Computed values

Q: What does TASK give for V_O–N complex near the a-SiO2/a-InGaZnO4 interface (at a depth of 0.8 Å in amorphous InGaZnO4 from interface 1) (remark: one site in one model; the passivant doesn't stay bonded at the defect; includes a wider rearrangement of the stack; an unsure charge correction; its depth differs with its charge; the same calculation in HSE06 missed its lab check)?
A: The transition level above valence band of amorphous InGaZnO4 (+4/+3) is 1.04 eV.